First-principles data

| Formula | Space group | Functional | Density [g/cm³] | Energy above competing phases [meV/atom] |
|---|---|---|---|---|
| Pb16HgZr15O48 | P1, no. 1 | HSE06 | 8.03 | 85 |